| Compound | Symmetry | System | Theory | Remark | γ_surf [J m-2] |
|---|---|---|---|---|---|
| SrSiV₂O₈ (101̄0) | P3̄ | 13.8-Å-thick slab | rVV10 | doubtful: it includes the strain energy of another functional's geometry | 1.01 |